* TaPt3 (P63/mmc): r2SCAN nearest-neighbour Pt–Pt distance 2.74 angstrom, d_NN(Ta–Pt) 2.78 angstrom
* InPd2RhSc4 (R-3m): r2SCAN d_NN(Sc–Rh) 2.67 angstrom, d_NN(Sc–Pd) 2.80 angstrom, d_NN(Sc–In) 2.98 angstrom
* Ag2CoLa8 (C2/m): r2SCAN d_NN(La–Ag) 3.06 angstrom, d_NN(La–Co) 3.06 angstrom
* AgPt6Sn (P4/mmm): r2SCAN d_NN(Pt–Ag) 2.82 angstrom, nearest-neighbour Pt–Pt distance 2.82 angstrom, d_NN(Pt–Sn) 2.82 angstrom